Simulation summary

Task: estimate the HSE result for an ultrathin sheet of Sn$_{2}$ZrSe$_{6}$.
Answer: electron affinity χ 5.63 eV

Q: What does GGA-PBEsol give for ZnCd$_{3}$S$_{3}$Te(010) surface (Cm, monoclinic) (8.3 Å film)?
A: The electron affinity χ is 4.02 eV.

Task: estimate the HSE result for HgCdSSe(11-20) surface (P3m1, trigonal) (8.5 Å film).
Answer: electron affinity χ 4.20 eV

Q: What does vdW-DF-C09 give for perovskite ZnGeO$_{3}$(100) surface (Pnma, orthorhombic) (7.6 Å film)?
A: The electron affinity χ is 4.94 eV.

Task: estimate the r2SCAN+D4 result for P$_\text{Ag}^{0}$ in a sheet of CdAg$_{2}$P$_{2}$S$_{6}$ (33-atom cell) (remark: doubtful).
Answer: electron affinity χ 4.06 eV

Task: estimate the r²SCAN result for In$_{5}$N$_{3}$P$_{2}$(11-20) surface (R3m, rhombohedral) (3.7 Å film).
Answer: electron affinity χ 3.89 eV

Task: estimate the HSEsol result for a (100) slab of CaTaNO2 (I4/mcm, #140) (film thickness 10.9 Å).
Answer: electron affinity χ 3.00 eV

Task: estimate the GGA-PBEsol result for monoclinic double perovskite NbScSr$_{2}$O$_{6}$(010) surface (11.4 Å film).
Answer: electron affinity χ 3.00 eV

Q: What does optPBE-vdW give for the (110) facet of orthorhombic Rb$_{2}$KOCl (Cmcm) (11.8 Å thick film)?
A: The electron affinity χ is 1.84 eV.

Task: estimate the HSEsol result for HgCd$_{3}$S$_{3}$Se(010) surface (Cm, monoclinic) (4.2 Å film).
Answer: electron affinity χ 3.63 eV

Task: estimate the DFT-LDA result for V$_\text{O}^{0}$ (site 2 of 3) in a sheet of As$_{2}$O$_{3}$ (20-atom cell).
Answer: electron affinity χ 2.81 eV

Task: estimate the r2SCAN+D3(BJ) result for a sheet of 1T-HfSe2 (P-3m1) (1 layer).
Answer: electron affinity χ 4.91 eV

Task: estimate the r²SCAN result for SnGeSe$_{4}$(101) surface (P-42c, tetragonal) (5.0 Å film).
Answer: electron affinity χ 4.37 eV

Task: estimate the rVV10 result for an ultrathin sheet of Hf$_{5}$S$_{6}$Se$_{4}$ (C2/m, monoclinic) (2 layers).
Answer: electron affinity χ 5.18 eV

Q: What does r²SCAN give for fergusonite NbLaO$_{4}$(110) surface (C2/c, monoclinic) (9.8 Å film)?
A: The electron affinity χ is 1.03 eV.

Q: What does HSE06+D3(BJ) give for an ultrathin sheet of USb$_{2}$O$_{6}$ (C2/m, monoclinic) (1 layer)?
A: The electron affinity χ is 3.20 eV.

Task: estimate the r²SCAN result for OsRb$_{2}$Cl$_{4}$Br$_{2}$(101) surface (I4/mmm, tetragonal) (11.6 Å film).
Answer: electron affinity χ 4.97 eV

Q: What does optB88-vdW give for SrS$_{3}$(010) surface (Aea2, orthorhombic) (8.1 Å film)?
A: The electron affinity χ is 3.74 eV.

Task: estimate the DFT-LDA result for Bi$_\text{Se}$ in a sheet of MgPSe$_{3}$ (1 in 24) (remark: doubtful).
Answer: electron affinity χ 5.20 eV

Task: estimate the HSE12 result for TlRb$_{2}$Br$_{3}$(010) surface (Immm, orthorhombic) (10.1 Å film).
Answer: electron affinity χ 1.31 eV

Task: estimate the HSE result for the (100) surface of Y2Sc2AlN5 (C2/m) (14.1 Å film).
Answer: electron affinity χ 2.61 eV

Q: What does r²SCAN give for a (100)-oriented film of Al$_{3}$YO$_{6}$ (about 10 Å thick (on the ordered crystal's own axes), with Lu for the outermost Al)?
A: The electron affinity χ is 1.17 eV.

Task: estimate the r²SCAN result for the (010) surface of LaCoC (P21/c) (6.2 Å film).
Answer: electron affinity χ 2.26 eV

Q: What does r2SCAN+rVV10 give for BiCoRbCl$_{6}$(11-20) surface (P312, trigonal) (13.4 Å film)?
A: The electron affinity χ is 4.71 eV.